DFT results

formula	space group	method	min. optical phonon freq. at Γ (imag. as negative) [cm⁻¹]
Ti4Al2Sn5Ge	Cm	PET-OMat-S (machine-learned potential)	64.64